First-principles data

compound, system, method, Bi-C distance (center to ligand) [Å]
gaseous Bi(vinyl)⁻, "doublet, anion of: vinylbismuth", ωB97X-D3(BJ), 2.231